formula; space group; system; method; remark; result
HfO8SnZr2; C222, No. 21; -; r2SCAN; -; calculated smallest direct gap 4.706 eV
CdMg2O5Zn2; R3m, No. 160; uniaxial strain ∥ [0001]: +1.5%; r2SCAN; -; volume 12.7 Å³/atom
GeO4Ti; P-3m1, No. 164; uniaxial strain ∥ [11-20]: +2.25%; PBEsol; -; "energy relative to the unstrained cell 2.295 meV/atom; uniaxial stress, positive in tension 1.488 GPa"
anti-CdCl2-type Cs2O; -; under biaxial strain of -0.75% in the (0001) plane; revPBE+D3(BJ); without LO-TO splitting; top optical phonon 294 cm-1
Cd2O7Sb2; Fd-3m, No. 227; at the lattice parameters of Cd2Os2O7; PBEsol; -; calculated band gap 0.86 eV
AlNbO4; Cmmm, No. 65; (001) biaxial strain, ε∥ = +2%, ε⊥ = 0; GW (G0W0 from PBEsol); -; calculated band gap 2.94 eV
Mo3S6Se2W; P-6m2, No. 187; uniaxial strain ∥ [11-20]: +0.75%; GFN1-xTB (tight binding); -; mean electron mass 0.81 m_e
Hf2O8SiTi; I-4m2, No. 119; uniaxial strain ∥ [110]: -1.2%; PET-OMat-S (machine-learned potential); -; volume 11.6 Å³/atom
CuAu-ordered Ga2AsSb; P-4m2; -; r2SCAN+D3(BJ); -; "elastic constant C33 112.4 GPa; elastic constant C44 46.68 GPa; Poisson's ratio (Hill average) 0.242; Vickers hardness (empirical estimate) 6.052 GPa; longitudinal speed of sound in a polycrystal 4.625 km/s; transverse speed of sound in a polycrystal 2.699 km/s"
EuO4SrV; I4mm, No. 107; uniaxial strain ∥ [100]: +1%; PBEsol; -; "largest spin moment on one atom 6.416 μB; energy relative to the unstrained cell 0.849 meV/atom; uniaxial stress, positive in tension 2.305 GPa"
EuCoNiBi2; P4/nmm; -; PBE+U; -; energy of formation -0.17 eV/atom
CdS5SeZn5; P3m1, No. 156; under biaxial strain of +1% in the (11-20) plane; MACE-MPA-0 (machine-learned potential); -; "energy relative to the unstrained cell 1.534 meV/atom; mean in-plane stress, positive in tension 1.127 GPa"